DFT results

stack of monoclinic HfO2(010) between Pt(111) electrodes by LAK (remark: one small model of the interface; run without spin) => number of Bader electrons gained by the electrode per interface area 0.54 per nm²
W (110), bare, HfCl4 adsorbed on a full inhibitor layer of 1,3-dimethylimidazol-2-ylidene (bound by IMe → C5H7N2* + ½ H2; 3.4 per nm²), less one molecule per cell,, 1.48 nm² of surface per supercell by transition-state theory on rev-vdW-DF2//r2SCAN+rVV10 (remark: not checked against measurements; a better pose may have been missed; with estimated vibrations) => Arrhenius activation energy of molecular desorption (250 °C) 0.47 eV, log10 of the rate constant of molecular desorption in s⁻¹ (150 °C) 10.9, log10 of the rate constant of molecular desorption in s⁻¹ (250 °C) 12.0, log10 of the rate constant of molecular desorption in s⁻¹ (350 °C) 12.7
adsorbate-free amorphous HfO₂, etch step *Hf + *OH + HCl(g) → *Hf-Cl + H2O(g) (HCl turning OH into H2O; once the site has reacted with 1 HCl), periodic surface cell, 1.19 nm² in area by r2SCAN+rVV10 (remark: not checked against measurements; a barrierless path may exist; one patch of a glass that a learned potential made) => activation barrier (from the adsorbed state) 0.40 eV, transition-state energy (relative to the separated reactants) -0.08 eV, reverse barrier (from the adsorbed products) 0.18 eV, overall barrier (largest rise from any state to a later one, desorption included) 0.64 eV
a-InZnO (In:Zn = 1:3), O atom (bonded to 1 In and 3 Zn at 1.95 to 2.14 Å), quenched, defect-free, sample ID 2 by LAK on r2SCAN geometries (remark: such values missed their lab check; a learned potential made the glass; the sign means little, as η is near 1) => quadrupole coupling C_Q of ¹⁷O -1.93 MHz
a-GaZnO (Ga:Zn = 1:5), O atom (bonded to 3 Zn at 1.87 to 1.93 Å), quenched, defect-free, sample ID 2 by HSE06 on r2SCAN geometries (remark: such values missed their lab check; a learned potential made the glass) => quadrupole coupling C_Q of ¹⁷O 3.20 MHz
boron-doped wurtzite AlN (16.7% of cation sites) with dopants only in alternate basal planes, fully relaxed Al₄₀B₈N₄₈ supercell by HSE06 on r2SCAN+rVV10 geometries (remark: this method missed its lab check) => computed band gap (counting any defect levels) 4.94 eV
dissociative attachment process e + RhFCl₂ → F⁻ + RhCl₂ in the gas phase by CCSD(T)//ωB97X-D3(BJ) (remark: not checked against measurements) => thermochemical threshold energy at 0 K -0.44 eV
Ge(110) surface with each topmost Ge atom bonded to one H atom, etch step (*Ge)(*GeH)2GeH + H2O(g) + NH3(g) → (*Ge)(*GeH)2Ge(OH) + H2(g) + NH3(g) (H2O replacing H, with NH3 as the proton's relay), simulation box with 1.36 nm² in-plane area by rev-vdW-DF2//r2SCAN+rVV10 (remark: r2SCAN+rVV10 missed its lab check on barriers) => activation barrier (from the adsorbed state) 1.40 eV, transition-state energy (relative to the separated reactants) 0.83 eV, reverse barrier (from the adsorbed products) 1.24 eV
gaseous SiH3CH2SiH2Me, name: 1,3-disilabutane by binary-encounter-Bethe (BEB) theory on Hartree-Fock orbitals with an ωB97M-V threshold (remark: not checked against measurements) => total electron-impact ionization cross section at 12 eV 0.174 Å², total electron-impact ionization cross section at 15 eV 1.62 Å², total electron-impact ionization cross section at 20 eV 5.00 Å², total electron-impact ionization cross section at 30 eV 9.76 Å², total electron-impact ionization cross section at 50 eV 13.2 Å², total electron-impact ionization cross section at 70 eV 13.6 Å²
Si0.5Ge0.5(100)-(2×1), with one H on each dimer atom, etch step F2(g) → F (on the site's neighbour Ge) + F (on the site's neighbour Ge), with the surface's Ge-Ge parted (the first reaction of F2 near the Si-Ge back bond of (*Ge)(*GeH)(*Si)SiH), at a site with one Si that starts bonded to H at 1.49, Si at 2.36, Ge at 2.40 and Ge at 2.45 Å, 1.22 nm² cell by r2SCAN+rVV10 (remark: one random arrangement of the alloy) => zero-point correction to the reaction energy (from the separated reactants to the product) 0.03 eV
amorphous indium gallium zinc oxide with an atomic ratio of In:Ga:Zn = 1:2:1, O atom (neighbours Ga at 1.80 Å (which has 3 O), Zn at 1.94 Å (4 O), In at 2.17 Å (6 O); 2.84 Å from the defect) at an O vacancy (charge +1; the missing O was bonded to 3 Ga; nearest metals Ga at 1.8 Å, Ga at 1.8 Å, Ga at 2.4 Å, Ga at 3.3 Å and Zn at 3.4 Å) by r²SCAN (remark: not checked against measurements; a learned potential made the glass; this form is never the stable one in HSE06) => isotropic ¹⁷O hyperfine coupling -40.4 MHz, principal ¹⁷O hyperfine value (smallest in size) -26.4 MHz, principal ¹⁷O hyperfine value (middle in size) -26.8 MHz, principal ¹⁷O hyperfine value (largest in size) -68.0 MHz
gaseous neopentane, C atom (bonded to 4 C), molecule in vacuo by RPBE ΔSCF on r2SCAN+rVV10 geometries => core-level C 1s binding energy (from the vacuum level, calibrated to one measured line) 290.67 eV, core-level C 1s binding-energy shift (relative to C bonded to 4 H in gaseous CH4) -0.17 eV
H interstitial in amorphous In-Zn-O (In:Zn = 5:1), 174-atom model no. 4 by r²SCAN (remark: a learned potential made the glass; not checked against measurements) => mean energy over all O sites, relative to the most stable form found (charge +1) 0.93 eV, standard deviation of the energy over all O sites (charge +1) 0.38 eV
YAl₃N₄ [Cm, #8], Fe_Y center, alloy with an ordered atomic arrangement by DD-RSH-CAM (remark: a charge may not be stable; the carriers may be the host's own; a further charge may be stable; this method missed its lab check) => highest stable charge 3 e
Al(CH3CH(CH2)CH3)2(dmap) adsorbed on Al/Ni-terminated NiAl(110), dmap: 1-dimethylamino-2-propoxide by RPBE//rev-vdW-DF2 (remark: the same calculation in rev-vdW-DF2 missed its lab check) => adsorption energy (negative if bound) 0.35 eV, formation energy (against Al(s), CH4(g), H2O(g), NH3(g) and H2(g)) 11.29 eV
reaction of [Cu(H₂O)₆]²⁺ with C₃H₄N₂ in water to give [Cu(C₃H₄N₂)(H₂O)₅]²⁺ and H₂O, ligand, in any protonation state: pyrazole by r2SCAN-D4/SMD//B3LYP-D4 with 12 explicit outer waters (remark: the same calculation in ωB97M-V/SMD missed its lab check; the method's mean absolute error on like measurements is 1.9 log units) => log10 of the binding constant at 25 °C 4.5